Simulation summary

r2SCAN+rVV10 predicts that an inhibitor layer of butanethiol (bound by BuSH + OH* → C4H9S* + H2O) on hydroxylated monoclinic HfO2(-111), with 2.3 terminal OH and 2.3 bridging OH per nm² (1.31 nm² cell, 0.8 molecules per nm²) has an average S-Hf distance in the surface bonds of 2.72 Å, a mean Bader charge summed over the atoms of a molecule's largest adsorbed fragment of -0.62 e and a change in surface dipole moment per simulation cell from the uninhibited surface (positive when its positive end faces outward) of 0.15 e Å.